{"compound": "(310)-oriented filled skutterudite TbFe₄P₁₂ surface", "system": "non-spin-polarized", "method": "r²SCAN", "WF [eV]": 4.23}
{"compound": "(001)-oriented NaZr₂Nb₂Ge₂O surface", "space_group": "P4/nmm", "method": "r²SCAN", "specific surface energy [J m-2]": 0.52}
{"compound": "LuCu3O6", "space_group": "C2/m", "method": "r2SCAN+U+rVV10", "ΔE_f [eV/atom]": -1.38}
{"compound": "Mg3Si2S6", "space_group": "P-31c", "method": "HSE06", "calculated E_g^dir [eV]": 3.96, "theoretical density [g/cm3]": 2.43, "energy above the convex hull of competing phases [meV per atom]": 33}
{"compound": "rhenium aluminum boride Re₃Al₂B", "space_group": "P4₁32", "method": "r²SCAN", "total magnetic moment per atom [μB/atom]": 0.00}
{"compound": "(011)-oriented MoZn₃In₈Sn₄Sb₁₅Se surface", "space_group": "Cm", "method": "r2SCAN+rVV10", "specific surface energy [J m-2]": 0.55}
{"compound": "intermetallic Ni₇Cu₄Al", "space_group": "Pmmm", "method": "r²SCAN", "theoretical density [g/cm3]": 8.77, "energy above the convex hull of competing phases [meV per atom]": 38, "E_coh [eV/atom]": 4.42, "DOS at the Fermi level [per eV per atom]": 0.60}
{"compound": "NdAlO3", "space_group": "I4/mcm", "method": "r²SCAN", "theoretical density [g/cm3]": 6.88, "energy above the convex hull of competing phases [meV per atom]": -71, "expt.": "NdAlO3 (perovskite, R-3c): density = 6.89 g/cm³ (from unit-cell volume)"}
{"compound": "La4Mg3MnBi4", "space_group": "P-42m", "system": "(201) surface", "method": "RPBE", "N adsorption energy (RPBE) [eV]": -1.33}
{"compound": "vanadium manganese iron silicide VMnFeSi", "space_group": "F4̄3m", "method": "r²SCAN", "volume [Å3/atom]": 10.9}
{"compound": "(010)-oriented LaYCoAlO₆ surface", "space_group": "Pc", "system": "non-spin-polarized", "method": "r²SCAN", "specific surface energy [J m-2]": 1.63}
{"compound": "MgTiSi₂Te₆", "space_group": "R3", "method": "r²SCAN", "ΔE_f [eV/atom]": -0.50}